Computed values

| Compound | Symmetry | System | Method | Remark | Result |
|---|---|---|---|---|---|
| tetragonal LaCuGa₆ | P4/mmm | - | r2SCAN+SOC | - | volume 19 Å³/atom |
| Ga6N4PAs | P3m1 | - | PBEsol | - | lowest optical phonon at the zone centre (negative if imaginary) 43.78 cm⁻¹ |
| BeZn3Te4 | P-4m2 | - | DD-RSH-CAM | - | calculated band gap 3.0 eV |
| tetragonal Cs₂KZrOH₅ | I4mm | - | r2SCAN+rVV10 | - | volume 20 Å³/atom |
| orthorhombic PbSiGe₂ | Pmm2 | - | HSE06 | - | volume 26 Å³/atom |
| GeSi3O8 | C2/m | on the lattice of SnSi3O8 | HSE06 | - | calculated smallest direct gap 4.850 eV |
| tetragonal HfTa₂W₃C₆ | P4mm | - | PBEsol | without LO-TO splitting | highest zone-center phonon 686 cm-1 |
| rhombohedral SiBiSe₃ | R3̄ | - | PET-OMat-S+D3(BJ) (machine-learned potential) | - | lowest optical phonon at the zone centre (negative if imaginary) 26.11 cm⁻¹ |
| orthorhombic NbReMo₂Se₈ | Pmm2 | +1.5% (010) biaxial strain | r2SCAN+rVV10 | - | calculated band gap 0.0 eV |
| NbBTe | R-3m | - | HSE06+D3(BJ) | - | formation energy -0.7 eV/atom |
| hexagonal Nb₄InC₂S | P6̄m2 | - | SevenNet-l3i5 (machine-learned potential) | without LO-TO splitting | highest zone-center phonon 520 cm-1 |
| orthorhombic Mg₆CdO₇ | Immm | - | PBEsol | - | hole mass (harmonic mean over directions) 1.867 m_e; shear modulus (Hill average) 104.3 GPa; Young's modulus (Hill average) 256.2 GPa; Poisson's ratio (Hill average) 0.228; longitudinal speed of sound in a polycrystal 8.193 km/s |